Simulation summary

DFT-PBEsol predicts that MoW2Ta2 (Fmm2, no. 42) (under uniaxial strain of -2.4% in the [001] direction, other dimensions fixed) has a near-Fermi-level density of states (DOS, window half-width ≈ 0.2 eV) of 0.526 states/eV per atom, an energy difference ΔE with respect to the unstrained lattice of 12.90 meV/atom and a uniaxial stress (tension positive) of -10.65 GPa.
DFT (r2SCAN) gives Ni2CoHf2Si4 (Imm2, no. 44) a near-Fermi-level density of states (DOS, window half-width ≈ 0.2 eV) of 0.621 states/eV per atom.